Calculated properties

According to scalar-relativistic MP2, an isolated pair of neutral Ta and Hg atoms (lowest electronic state found, classical scattering by the repulsive part of the potential, by centre-of-mass energy) (remark: not checked against measurements; less sure, as one determinant describes the pair poorly) has a diffusion cross-section Q⁽¹⁾ at E = 100 eV of 5.64 Å² and a diffusion cross-section Q⁽¹⁾ at E = 300 eV of 3.72 Å².